First-principles data

Calculations on ZnIn2VO6 (space group P1) with hybrid DFT (HSE06) (remark: doubtful) yield a theoretical widest gap near the Fermi level of 2.900 eV.
With DFT (r2SCAN), we obtain for neutral Ir_i in rhombohedral Sr3NiIrO6 (space group #167) (44-atom host supercell) a theoretical widest gap near the Fermi level of 0.683 eV and a theoretical gap between filled and empty levels of 0.017 eV.
Calculations on rhombohedral Sr2TlSbO6 (space group #148) with GAM (remark: doubtful) yield a theoretical widest gap near the Fermi level of 1.081 eV.
Calculations on Cl substituting for Se (6-fold site) in K2PbZrSe4 (space group P2/m) (1 in 16) with hybrid DFT (HSE06) (remark: doubtful: a hybrid seldom loses a moment, so this one has probably kept a false state from its start) yield a theoretical widest gap near the Fermi level of 1.017 eV, a theoretical gap between filled and empty levels of 0.000 eV, a net spin moment of the cell of 0.000 μB and a largest spin moment on one atom of 0.000 μB.
With DFT (r2SCAN), we obtain for trigonal Cs3RbK2Sb2 (space group #156) a theoretical widest gap near the Fermi level of 0.581 eV and a theoretical gap between filled and empty levels of 0.581 eV.
Calculations on Ag substituting for Cd in CsMg2Cd2As3 (space group Pmmm) (1 in 8) with DFT (PBEsol) yield a theoretical widest gap near the Fermi level of 0.630 eV and a theoretical gap between filled and empty levels of 0.000 eV.
With DFT (PBEsol), we obtain for Cl_O (site 2 of 4) in monoclinic CaMnGe2O7 (space group #5) (1/21 substitution) a theoretical widest gap near the Fermi level of 0.453 eV and a theoretical gap between filled and empty levels of 0.453 eV.
Calculations on Ag_Sr in rhombohedral strontium stannate (space group #167) (Ag doping level: 12.5%) with DD-PBE0 yield a theoretical widest gap near the Fermi level of 3.145 eV, a theoretical gap between filled and empty levels of 0.000 eV, a net spin moment of the cell of 1 μB and a largest spin moment on one atom of 0.218 μB. When undoped SrSnO3 (Pnma) is measured, the band gap is 4.16 eV.
Calculations on a neutral As interstitial in Ga3NPAs (space group P3m1) (36-atom cell) with hybrid DFT (HSE06) yield a theoretical widest gap near the Fermi level of 0.325 eV and a theoretical gap between filled and empty levels of 0.000 eV.
Calculations on Se_Cl in cubic Fr2PtCl6 (space group #225) (1/24 substitution) with HSE03 (remark: doubtful) yield a theoretical widest gap near the Fermi level of 1.259 eV.